Computed values

| compound | symmetry | method | result |
|---|---|---|---|
| TiTaB<sub>3</sub> | Cmcm | r2SCAN | field gradient Vzz (Ti) 1.87 ×10²¹ V/m²; field gradient's asymmetry (Ti) 0.56; quadrupole coupling size (Ti) 11.1 MHz; highest NQR line (Ti) 2.31 MHz; field gradient Vzz (Ta) -9.07 ×10²¹ V/m²; field gradient's asymmetry (Ta) 0.45 |
| Rb<sub>2</sub>CdZn<sub>2</sub>S<sub>4</sub> | C2/m | r2SCAN+rVV10 | field gradient Vzz (Rb) -2.70 ×10²¹ V/m²; field gradient's asymmetry (Rb) 0.85; quadrupole coupling size (Rb) 8.70 MHz; highest NQR line (Rb) 4.84 MHz; field gradient Vzz (Cd) 18.5 ×10²¹ V/m²; field gradient's asymmetry (Cd) 0.09 |